1. amorphous InGaZnO4, In atom (neighbours O at 2.13, 2.16, 2.17, 2.17, 2.18 and 2.20 Å; nearest metal In at 3.09 Å; 4.69 Å from the defect) at an O vacancy (charge +1; the missing O was bonded to 3 In and 1 Ga; nearest metals In at 2.0 Å, In at 2.1 Å, In at 2.4 Å, Ga at 2.4 Å and Ga at 2.9 Å): LAK on r2SCAN geometries (remark: a learned potential made the glass; this form is never the stable one in HSE06) s-channel spin population in the atom's projector augmented-wave sphere 0.003 electrons, p-projected spin density integrated over the atomic PAW sphere 0.002 electrons, d-orbital spin population in the atom's PAW sphere 0.001 electrons
2. interstitial C near the interfaces of SiO2 on 4H-SiC(0001) and (000-1), interface 2 between 4H-SiC (C face, (000-1)) and amorphous SiO2, 0.9 Å into the SiO2, bonded to 2 O + 1 Si at charge +1, to 2 O + 2 Si at charge -2: HSE06 hybrid DFT (remark: one site in one model) net spin magnetic moment in charge state 0 0.00 μB, distance from the C atom to its nearest bonded neighbor, O, in the 0 charge state 1.407 angstrom, net atomic charge on the C atom from IAO population analysis, charge state 0 0.12 e
3. volume diffusion of Sb in fcc Cu: RPBE (remark: the same calculation in r2SCAN missed its lab check) Sb_Cu–V_Cu pair migration barrier 0.76 eV
4. CsCl-type NiAl(110) under a thin melt-quenched SiO2 layer deposited with about 4 extra O atoms per nm², 43 atoms/nm² layer, averaged over 2 samples, 93 Å² surface cell: r2SCAN meta-GGA (remark: a learned potential made the layer) average Al-O bonding distance, added atoms to substrate atoms 1.85 angstrom, average Ni-O bonding distance, added atoms to substrate atoms 2.08 angstrom
5. gas-phase reaction Ti(nBu)(NMe2)3 → TiH(NMe2)3 + C4H8, C4H8: 1-butene: r2SCAN-D4//PBE0-D3(BJ) (remark: not checked against measurements) reaction enthalpy at 298 K 116.9 kJ/mol
6. amorphous SiO2 with a surface OH density of 4.1 nm⁻², band of the O-H stretch of OH bonded to Si (2 modes per cell) at the reacting site before the step O-H* + SiHCl3 → O-SiHCl2* + HCl, 1.5 nm² per periodic cell: rev-vdW-DF2 (remark: one small patch, and a learned potential made the glass) mean bond distance of the stretching bonds 0.970 angstrom
7. diamond cubic silicon in Fd-3m, No. 227, Sn_Si–C_i complex, q = 0, point group Cs: PBEsol at r2SCAN's lattice ⟨d(C–Si)⟩ (defect C, 3 neighbors, 64-site cell, 1 k-point) 1.779 angstrom
8. amorphous indium gallium zinc oxide with an atomic ratio of In:Ga:Zn = 1:3:6, Ga atom (bonded to 4 O; 3.05 Å from the defect) at an O vacancy (charge 0; the missing O was bonded to 1 Ga and 3 Zn; nearest metals Zn at 2.1 Å, Zn at 2.1 Å, Zn at 2.5 Å, Ga at 2.6 Å and Ga at 3.1 Å): r2SCAN meta-GGA (remark: not checked against measurements; a learned potential made the glass; with the core hole its sign may differ) Ga 1s binding energy shift in the initial-state approximation, relative to the Ga mean in the pristine film -0.07 eV, ΔE_B(Ga 1s, initial state) with respect to the same site in the defect-free cell -0.35 eV
9. gas-phase dissociation SnEt⁻ → Sn⁻ + C2H5: ωB97M-V//ωB97X-D3(BJ) (remark: not checked against measurements) E_diss at 0 K 1.80 eV
10. solution-phase step [Pb(NH3)5]²⁺ + NH3 → [Pb(NH3)6]²⁺ (solvent: water): PBE0-D3(BJ)/SMD//B3LYP-D4 with no outer waters (remark: the same calculation in ωB97M-V/SMD missed its lab check; the method's mean absolute error on like measurements is 8.8 log units) log10 K_assoc at T = 25 °C -2.9
11. cobalt in Fm-3m, No. 225, free-standing 1.8 nm thick (111) film, thickness of 9 atomic planes: r2SCAN on rescaled PBEsol geometries (remark: not checked against measurements) excess energy with respect to bulk at 0 K 0.176 eV/atom, excess energy normalized by the nominal surface area at 0 K 2.38 J/m^2
12. D022 HfGa3 in I4/mmm: RPBE + Boltzmann transport (remark: the same calculation in r2SCAN missed its lab check) a-axis phonon-limited resistivity at 673 K 29.0 uOhm cm, ρ_ph along the c axis at 673 K 32.7 uOhm cm, direction-averaged phonon-limited resistivity at 673 K 30.1 uOhm cm